DFT results

1. thermal ALD of Ru on Ru(0001) from Ru(C6H6)(tmm), then O2, then NH3, doses: 10 Pa for 2 s then 100 Pa for 10 s then 100 Pa for 10 s, with 5 s purges, tmm: trimethylenemethane: a mean-field microkinetic model on optB88-vdW//rev-vdW-DF2 (worse than guessing on published processes) (remark: this model missed its lab check; the model has no sink for the precursor's carbon, so any that stays limits growth; self-limited growth, with solid RuO2 favoured) net per-cycle Ru growth at 300 °C 4.4 atoms/nm²